DFT results

compound  symmetry  system  theory  result
Fe$_{2}$Ga(AsO$_{4}$)$_{3}$  C2, No. 5  -  HSE  calculated E$_{gap}$ 4.51 eV
Sc$_{2}$PN  P6$_{3}$/mmc, No. 194  -  r²SCAN  incompressibility 142 GPa
(110)-oriented B2 NiSi surface  -  treated as non-magnetic  r²SCAN  surface energy per unit area 0.53 J m⁻²
NiPt$_{2}$AgAu  Cmmm, No. 65  -  r²SCAN+rVV10  calculated E$_{gap}$ 0.00 eV
HfZnAsN  Pmmn  -  r²SCAN  magnetization M 0.00 μB per atom
La$_{32}$RuBi$_{15}$Sb$_{15}$Te  Pm$\bar{3}$m, No. 221  -  r²SCAN+rVV10  incompressibility 56 GPa
K$_{2}$PdSe$_{2}$  C2/m, No. 12  -  the study of doping limits (r²SCAN+rVV10, against HSE06's band edges)  n-type doping limit below the CBM -0.22 eV; E$_{F}$ − E$_{V}$ at the p-type doping limit -0.53 eV
GeSi$_{8}$As$_{3}$  P3m1, No. 156  -  HSE  formation energy per atom 0.00 eV/atom
Sc$_{2}$Hf$_{3}$Ir$_{3}$Cu$_{2}$Sn$_{2}$Sb$_{3}$  Imm2, No. 44  -  r²SCAN  optical dielectric constant calculated with r2SCAN 16.96
Ti$_{3}$Mo$_{2}$Au$_{3}$C$_{4}$  P$\bar{3}$m1, No. 164  -  r²SCAN  modulus of rigidity (G) 80 GPa; Young's modulus E 212 GPa
(012)-oriented orthorhombic Mn$_{2}$B surface  -  -  r²SCAN  work function 4.44 eV
SrEr2Te4  R-3m  -  r²SCAN+rVV10  incompressibility 29 GPa